With PBEsol, we obtain for Mn substituting for Ru (Mn_Ru) in Hf2RuSi2 in C2/m, #12 (1 in 6) an electronic density of states near the Fermi level (within about 0.4 eV) of 0.505 states/eV per atom. Calculations on YbPdPb in P-62m, #189 with r2SCAN (remark: doubtful: the average over energy may be far from the value at the Fermi level itself, and can even change the other way) yield an electronic density of states near the Fermi level (within about 0.4 eV) of 4.292 states/eV per atom. With HSE12s, we obtain for Rh substituting for Ti (Rh_Ti) in L12 TiIr3 in Pm-3m, #221 (1 in 8) an electronic density of states near the Fermi level (within about 0.4 eV) of 0.495 states/eV per atom. With r2SCAN, we obtain for a neutral Pd-on-Hf antisite in HfPdCu in P4/nmm (24-atom cell) an electronic density of states near the Fermi level (within about 0.4 eV) of 0.443 states/eV per atom. With mBEEF, we obtain for Mg substituting for Ag (next to 12 Ag) in AuAg7 in Fm-3m (1 in 28) an electronic density of states near the Fermi level (within about 0.4 eV) of 0.268 states/eV per atom. Calculations on Pd5SnTeSe in Cmmm, #65 with MS-PBEl yield an electronic density of states near the Fermi level (within about 0.4 eV) of 0.421 states/eV per atom. With AM05, we obtain for C substituting for N (C_N) (next to 4 In) in In4AlN3P2 in R3m, #160 (16.7% C) an electronic density of states near the Fermi level (within about 0.4 eV) of 0.146 states/eV per atom. Calculations on Zn substituting for Fe (Zn_Fe) (next to 6 Al and 2 Ga) in ordered FeGa0.25Al0.75 in Pmmm, #47 (6.25% Zn) with BEEF-vdW yield an electronic density of states near the Fermi level (within about 0.4 eV) of 1.015 states/eV per atom, a spin polarization around the Fermi energy of -48.64 %, a net spin magnetisation per cell of 8.199 μ_B and a largest atomic spin magnetic moment of 1.213 μ_B. Calculations on vanadium substituting for Ti in Ti2Al5 in I4/mmm, #139 (1 in 10) with TPSS yield an electronic density of states near the Fermi level (within about 0.4 eV) of 0.699 states/eV per atom. Calculations on W substituting for Ta (W_Ta) (3-fold site) in Ta4AlC3 MAX phase (12.5% W) with HSE06 yield an electronic density of states near the Fermi level (within about 0.4 eV) of 0.284 states/eV per atom. Calculations on Mo substituting for Mn (Mo_Mn) in CrMnPd6 in P4/mmm, #123 (1 in 4) with PBEsol yield an electronic density of states near the Fermi level (within about 0.4 eV) of 1.041 states/eV per atom, a spin polarization around the Fermi energy of 43.01 %, a net spin magnetisation per cell of 23.26 μ_B and a largest atomic spin magnetic moment of 3.917 μ_B. With HSE06, we obtain for Au substituting for Cu (Au_Cu) in IrCoCuSi in F-43m, #216 (1 in 8) an electronic density of states near the Fermi level (within about 0.4 eV) of 0.283 states/eV per atom. Calculations on Ba8ZnGa2 in P-1, #2 with PBEsol yield an electronic density of states near the Fermi level (within about 0.4 eV) of 1.019 states/eV per atom. With optB88-vdW, we obtain for Sn substituting for Al (Sn_Al) (5-fold site) in ordered BaIn2.5Al1.5 in C222, #21 (1 in 9) an electronic density of states near the Fermi level (within about 0.4 eV) of 0.320 states/eV per atom. With PBEsol, we obtain for vanadium substituting for Au in Au3Cu in Pm-3m, #221 (1 in 24) an electronic density of states near the Fermi level (within about 0.4 eV) of 0.383 states/eV per atom, a spin polarization around the Fermi energy of 16.38 % and a largest atomic spin magnetic moment of 2.220 μ_B. With PBEsol, we obtain for a neutral Zr monovacancy (V_Zr) in ZrWN in P4/nmm, #129 (24-atom cell) an electronic density of states near the Fermi level (within about 0.4 eV) of 0.790 states/eV per atom.